Sn₂GeN₄ (P2₁/m) by PBE (remark: doubtful: it includes the strain energy of another functional's geometry) -> ΔE_mix vs. P63/m Ge₃N₄ and P63/m Sn₃N₄ 35.94 meV atom⁻¹